Simulation summary

Formula & Symmetry & System & Functional & Remark & Highest-frequency Γ mode without LO–TO splitting [cm-1] \\
\hline
Th$_{3}$Ge$_{2}$ & P4/mbm, #127 & (001)-plane biaxial strain: -2.25%, cell clamped out of plane & r2SCAN meta-GGA & without LO-TO splitting & 202 \\